First-principles data

HfAlC2 (hafnium aluminum carbide) (space group P4/mmm), (110) slab, 6.8 Å thick layer by HISS => work function φ 4.8 eV
SrCu2Al3 intermetallic (space group Cmcm), neutral Sr vacancy defect (Vac_Sr), supercell size: 24 atoms by r2SCAN => density of states N(E) averaged over approximately EF ± 0.4 eV 0.299 states/eV per atom
LiAlP2S6, Se substituting for P (Se_P) in a sheet, substituted fraction x = 1/8 by r2SCAN => calculated gap between the highest occupied and lowest unoccupied levels 0.886 eV
(10-10) epsilon-TaN surface (space group P-62m), 16.5 Å thick layer by PBEsol => density of states N(E) averaged over approximately EF ± 0.2 eV 0.238 states/eV per atom
BaIn2Te4 (space group P4/nbm), (101) surface, 5.4 Å film by MACE-MPA-0 (machine-learned potential) => surface formation energy 0.2 J m-2
Sr4Ca3Au2 (space group C2/m), (010) surface, 6.2 Å film by HISS => density of states N(E) averaged over approximately EF ± 0.2 eV 0.825 states/eV per atom
In6Ga2TeSe7 (space group Cm), sheet, N = 2 layers by TM (remark: doubtful) => valence band maximum below the vacuum level 5.5 eV
CrGe (chromium germanide) (space group P6/mmm), (10-10) slab, 10.0 Å thick layer by HSE06 => calculated Eg 0.0 eV
La2AgAl7 intermetallic (space group P4mm), neutral La vacancy defect (Vac_La) (next to 16 Al), 40-atom host supercell, chemical potentials taken from the elemental phases by r2SCAN => ΔEf 3.7 eV
Ca2MgO3 (calcium magnesium oxide) (space group P-3m1), Cu substituting for Mg (Cu_Mg), substituted fraction x = 1/4 by HSE06 (remark: doubtful) => calculated largest spacing between adjacent energy levels near the Fermi level 2.680 eV
Sc4AsTe3 (space group I4/mmm), (100) surface, 11.4 Å film by r2SCAN => density of states N(E) averaged over approximately EF ± 0.2 eV 0.734 states/eV per atom
Nd2O2S (space group P-3m1) by TASK => maximum local spin moment 2.871 μB
NiAu2In intermetallic, (100) film, thickness ≈ 8 Å, indexed as {110} in the underlying tetragonal cell, Ag substituted for the outermost In by HSEsol (remark: doubtful) => density of states N(E) averaged over approximately EF ± 0.2 eV 0.368 states/eV per atom
RuCuZn2 intermetallic (space group P4/mmm), neutral Cu vacancy defect (Vac_Cu), 32-atom host supercell, chemical potentials taken from the elemental phases by rMS-RPBEl (remark: doubtful: it includes the strain energy of another functional's geometry) => ΔEf 1.0 eV
CaMo2O4 (space group Cmcm) by OFR2 => density of states N(E) averaged over approximately EF ± 0.4 eV 0.298 states/eV per atom
Ba2LaTaO6 (barium lanthanum tantalum oxide) (space group C2/m), P substituting for O (P_O) (4-fold site), substituted fraction x = 1/24 by PBEsol => total spin magnetic moment of the cell 1 μB, maximum local spin moment 0.406 μB